DFT results

Within HISS, the (001) surface of Ca3 Cu1 Rh1 (#59) (12.9 Å thick) is found to have a work function of 3.1 eV.